HISS run on N_Si–H complex near the Si(001)/Si4O5N2 interface, in the silicon, 7.3 Å away from interface 1 (remark: one site in one model; the passivant doesn't stay bonded at the defect; not checked against measurements) finished: H binding energy at fixed charge state q = 0 (free-atom reference, positive = bound) = 2.94 eV, binding energy relative to an isolated H atom with the Fermi level at the Si valence band maximum (positive = bound) = 2.69 eV, binding energy referenced to a single H atom in vacuum (Fermi level midway between the Si VBM and CBM, positive for exothermic binding) = 2.94 eV, H binding energy with respect to the isolated atom, Fermi energy at the conduction-band edge of Si (positive if binding is favourable) = 2.76 eV
rev-vdW-DF2 run on a-InGaZnO4 with 6.9 surface OH sites per nm², band of the Mo-O stretch of OH bonded to Mo (mixed with the bend of OH bonded to Ga; Mo-O stretch of O bonded to Ga and Mo; one mode per cell) at the reacting site after the step O-MoO2Cl* + H2O → O-MoO2(OH)* + HCl (earlier: MoO2Cl2 binds at O-H and loses Cl as HCl), computational cell 1.2 nm² in area (remark: one small patch, and a learned potential made the glass; the product may have lower forms) finished: average length of the bonds undergoing the stretching vibration = 1.843 angstrom
BEEF-vdW on rev-vdW-DF2 geometries run on 4H-SiC(0001), with one OH on each top Si atom, ordered monolayer of the aminosilane C15H33NSi (O-H* + R-SiMe2(NMe2) → O-SiMe2R* + HNMe2, R = undec-10-enyl), 3.05 molecules per nm², 1 per cell (remark: not checked against measurements; on the hexagonally stacked one of this polytype's two terraces; the reference surface relaxed to a lower form) finished: average reaction energy per adsorbate (uncoated surface and gas as reference, negative = favourable) = -0.50 eV
r2SCAN run on amorphous Ga-Zn-O with Ga:Zn = 1:1, H atom (neighbours Ga at 1.55 Å (which has 3 O); nearest O at 2.71 and 2.83 Å) at an O vacancy holding one H (charge +1; as H on metal; the missing O was bonded to 3 Ga; nearest metals Ga at 1.9 Å, Ga at 2.4 Å, Ga at 2.8 Å, Zn at 2.9 Å and Zn at 3.4 Å) (remark: such values missed their lab check, which had only other elements; a learned potential made the glass) finished: NQCC C_Q for ²H = 0.078 MHz, quadrupolar asymmetry = 0.02
r2SCAN-D4/SMD//B3LYP-D4 with 12 explicit outer waters run on [CeF4(H2O)4]/[CeF4(H2O)3]⁻ + H2O couple in water (remark: the method's mean absolute error on like measurements is 0.30 V; Ce's f orbital was held fixed, which can move it by several kJ/mol) finished: standard-state reduction potential referenced to SHE = 0.08 V
rev-vdW-DF2 run on pristine (110) facet of Ta, ordered monolayer of the sulfonic acid C18H38O3S (R-SO3H → RSO3* + ½ H2, R = octadecyl) (remark: not checked against measurements; a small difference, which magnifies errors) finished: incremental reaction energy per added molecule (3.72 → 4.35 nm⁻², negative if exothermic) = -3.7 eV, incremental reaction energy per added molecule (4.35 → 5.21 nm⁻², negative if exothermic) = -3.6 eV
HSE06 on r2SCAN geometries run on amorphous Ga-Zn-O with Ga:Zn = 5:1, O atom (bonded to 3 Ga; 3.69 Å from the defect) at interstitial H (charge -1; as H on metal; nearest metals Zn at 1.6 Å, Ga at 1.8 Å, Ga at 2.7 Å, Ga at 2.8 Å and Ga at 2.8 Å) (remark: such values missed their lab check; a learned potential made the glass; usually not the lowest form at this charge) finished: C_Q (e²qQ/h) of ¹⁷O = 5.84 MHz
PBEsol ΔSCF on r2SCAN+rVV10 geometries run on clean, distorted cubic TaN(100) surface, Mo atom (in Cl4MoO; bonded to O and 4 Cl, and to N and 2 Ta of the surface) of reacted MoOCl4 (split into Cl4Mo (on N and Ta) and O (on Ta)), areal coverage of 0.65 per square nanometer (remark: its lab check passed, but had no case like this; the thin slab distorts; the surface is metastable, as it has a lower form; the slab is probably too thin, so it may be 0.4 eV off; its calibration, in a metal, may not carry over; other products may be lower; less sure for a transition metal in a compound) finished: EB(Mo 3d5/2) (EF = 0, calibrated to one experimental line) = 228.45 eV
r2SCAN+rVV10 run on clean GaN(10-10) surface, F atom (bonded to Si; one of 2 alike) of intact adsorbed SiF4, areal coverage of 1.01 per square nanometer (remark: partly dissociated, with a bond stretched by over 18%) finished: d(F–Si) = 1.57 angstrom, perpendicular height above the outermost heavy atom of the adsorbate-free substrate = 2.5 angstrom
r2SCAN+rVV10 run on pristine Ru(0001) slab, band of the antisymmetric C-H stretch of CH3 bonded to three Ru (2 modes per cell) at the reacting site after the step GaMe3 → GaMe2* + Me*, computational cell 1.0 nm² in area (remark: such values missed their lab check in r2SCAN+rVV10; the product may have lower forms) finished: intensity-weighted mean harmonic frequency = 2848 1/cm, anharmonic frequency (Morse estimate) = 2704 1/cm, ν̃_harm with H replaced by ²H = 2101 1/cm
PBEsol run on p(2×2)-O on Ir(111) at a quarter monolayer in fcc hollows, band of the C-C stretch of CH bonded to two C, Ir and Pt (mixed with the C-C stretch of CH bonded to two C and Pt; bend of CH bonded to two C, Ir and Pt; one mode per cell) at the reacting site after the step Pt(MeCp)Me3 → C9H15Pt* + H* (Pt(MeCp)Me3 dissociates at a C-H bond of the ring's methyl), computational cell 1.0 nm² in area (remark: not checked against measurements; the product may have lower forms) finished: IIR per cell (E ⊥ surface) = 1.4 km/mol
HSE06 on r2SCAN geometries run on amorphous Ga-Zn-O with Ga:Zn = 1:5, Zn atom (bonded to 4 O; 3.96 Å from the defect) at interstitial H (charge -1; as H on metal; nearest metals Zn at 1.6 Å, Zn at 1.7 Å, Zn at 2.5 Å, Zn at 3.0 Å and Ga at 3.0 Å) (remark: such values missed their lab check; a learned potential made the glass; usually not the lowest form at this charge; includes a lasting rearrangement of the glass) finished: ⁶⁷Zn NQCC (C_Q) = 37.2 MHz
PBEsol on HSE06 geometries run on HfZrO4 (space group Pc), F on O's site next to La on Zr's site, polar orthorhombic phase, Hf and Zr in alternate (001) planes, charge -1, spin 1/2, on the O site with 1 Hf and 2 Zr at a mean 2.11 Å, about C1 symmetry, nucleus: F with 1 Zr at 2.17 Å, 1 Hf at 2.18 Å and 1 La at 2.45 Å, part of the defect, 2.17 Å from the atom with the most spin (remark: this charge is never the stable one) finished: N↑ − N↓ in the atom's Voronoi cell = 0.018 electrons
DD-PBE0 on HSE06 geometries run on β-gallium(III) oxide, substitutional calcium impurity at the gallium site neighboring a substitutional chlorine impurity at the oxygen site, charge +1, spin 1/2, on the O site with 3 Ga at a mean 1.91 Å and the Ga site with 6 O at a mean 2.00 Å, about C1 symmetry, nucleus: Ga with 4 O at 1.83 to 1.87 Å, 4.32 Å from the atom with the most spin finished: CQ(⁶⁹Ga) = 15.6 MHz, N↑ − N↓ in the atom's Voronoi cell = 0.001 electrons
r2SCAN+rVV10//rev-vdW-DF2 run on the reaction SiH3N(CH3)2* → SiH2N(CH3)2* + H* on Si-terminated C54-TiSi2(111) precovered with 3.9 (Cp) per nm², 1.82 nm² cell (remark: the same calculation in rev-vdW-DF2 missed its lab check on clean surfaces' barriers; it may split as it lands; the layer has a lower arrangement that the search missed; getting through the layer probably has a higher barrier) finished: forward activation barrier from the adsorbed reactant = 0.51 eV
transition-state theory on HSE06-D3(BJ)//r2SCAN+rVV10 with a CCSD(T) cluster correction run on α-cristobalite SiO2(101) with 4.9 single silanols per nm², etch step (*O)SiF(CH3)2 + H2O(g) → *OH + SiF(CH3)2(OH)(g) (H2O breaking the last Si-O back bond), 1.63 nm² cell (remark: r2SCAN+rVV10 missed its lab check on barriers) finished: log₁₀ of the barrier-crossing rate (s⁻¹ per free site) from the gas phase at 25 °C and 1 Torr = -16.9, log₁₀ of the barrier-crossing rate (s⁻¹ per free site) from the gas phase at 250 °C and 1 Torr = -8.9, log₁₀ of the barrier-crossing rate (s⁻¹ per free site) from the gas phase at 600 °C and 1 Torr = -4.6, log base 10 of the per-second reaction rate constant of the adsorbed species at 25 °C = -16.2, log base 10 of the per-second reaction rate constant of the adsorbed species at 250 °C = -4.1, log base 10 of the per-second reaction rate constant of the adsorbed species at 600 °C = 2.3